Computed values

DFT-r2SCAN predicts that tetragonal Al2AgZr2 (space group P4/mbm, tetragonal) has a number of electrons in occupied 4d states per Zr atom of 3.1, a centre of gravity of the occupied Zr 4d states with respect to the Fermi energy of -1.73 eV, a number of electrons in occupied 4d states per Ag atom of 9.7, a centre of gravity of the occupied Ag 4d states with respect to the Fermi energy of -5.51 eV, a number of electrons in occupied 3p states per Al atom of 2.4 and a centre of gravity of the occupied Al 3p states with respect to the Fermi energy of -2.70 eV. DFT-r2SCAN gives monoclinic B2TeO6 (space group P21/c, monoclinic) a number of electrons in occupied 2p states per B atom of 1.0, an occupied B 2p band center relative to the valence band maximum of -4.22 eV, a number of electrons in occupied 5s states per Te atom of 0.8, an occupied Te 5s band center relative to the valence band maximum of -10.32 eV, a number of electrons in occupied 5p states per Te atom of 1.3 and an occupied Te 5p band center relative to the valence band maximum of -6.10 eV. r2SCAN+rVV10 predicts that defect chalcopyrite Ga2CdTe4 has a number of electrons in occupied 4d states per Cd atom of 10, an occupied Cd 4d band center relative to the valence band maximum of -8.40 eV, a number of electrons in occupied 4s states per Ga atom of 1.1, an occupied Ga 4s band center relative to the valence band maximum of -6.90 eV, a number of electrons in occupied 4p states per Ga atom of 1.9 and a number of electrons in occupied 5s states per Te atom of 1.7. r2SCAN+rVV10 gives FrRb2Ag3As2 (space group R-3m) a number of electrons in occupied 4p states per As atom of 4.4 and an occupied As 4p band center relative to the valence band maximum of -1.23 eV. DFT-r2SCAN predicts that monoclinic Ag4Mg7Ca3 (space group C2/m, monoclinic) has a number of electrons in occupied 4d states per Ag atom of 9.9 and a centre of gravity of the occupied Ag 4d states with respect to the Fermi energy of -5.29 eV. DFT-r2SCAN predicts that RbCuZrS3 (space group Cmcm) has a number of electrons in occupied 4p states per Rb atom of 6.0, an occupied Rb 4p band center relative to the valence band maximum of -11.22 eV, a number of electrons in occupied 3d states per Cu atom of 9.6, an occupied Cu 3d band center relative to the valence band maximum of -2.39 eV, a number of electrons in occupied 4d states per Zr atom of 2.7 and a number of electrons in occupied 3p states per S atom of 4.9. DFT-r2SCAN predicts that orthorhombic SnHoGe (space group Cmcm, orthorhombic) has a number of electrons in occupied 5d states per Ho atom of 2.2, a centre of gravity of the occupied Ho 5d states with respect to the Fermi energy of -2.32 eV, a number of electrons in occupied 5s states per Sn atom of 1.4, a centre of gravity of the occupied Sn 5s states with respect to the Fermi energy of -7.25 eV, a number of electrons in occupied 5p states per Sn atom of 2.6 and a centre of gravity of the occupied Sn 5p states with respect to the Fermi energy of -2.81 eV. r2SCAN+rVV10 gives trigonal TaTlO3 (space group P-31c, trigonal) a number of electrons in occupied 6s states per Tl atom of 1.7, an occupied Tl 6s band center relative to the valence band maximum of -3.63 eV, a number of electrons in occupied 6p states per Tl atom of 0.6, an occupied Tl 6p band center relative to the valence band maximum of -3.71 eV, a number of electrons in occupied 5d states per Ta atom of 2.3 and an occupied Ta 5d band center relative to the valence band maximum of -4.93 eV. r2SCAN+rVV10 gives SnP2Se6 (space group R3) a number of electrons in occupied 5s states per Sn atom of 1.3, an occupied Sn 5s band center relative to the valence band maximum of -7.67 eV, a number of electrons in occupied 5p states per Sn atom of 2.1, a number of electrons in occupied 3p states per P atom of 3.0, a number of electrons in occupied 4p states per Se atom of 4.3 and an occupied Se 4p band center relative to the valence band maximum of -2.34 eV. DFT-r2SCAN gives orthorhombic Sn2NiSc (space group Cmcm, orthorhombic) a number of electrons in occupied 5p states per Sn atom of 2.9 and a centre of gravity of the occupied Sn 5p states with respect to the Fermi energy of -3.77 eV. r2SCAN+U predicts that triclinic Co2Mn3TiP6O24 (space group P1, triclinic) has a number of electrons in occupied 3p states per P atom of 1.0, an occupied P 3p band center relative to the valence band maximum of -5.99 eV, a number of electrons in occupied 2p states per O atom of 5.0 and an occupied O 2p band center relative to the valence band maximum of -3.80 eV. r2SCAN+U gives CsK2PuF6 (space group R3) a number of electrons in occupied 5f states per Pu atom of 5.2, an occupied Pu 5f band center relative to the valence band maximum of -0.37 eV, a number of electrons in occupied 2p states per F atom of 5.6 and an occupied F 2p band center relative to the valence band maximum of -4.88 eV.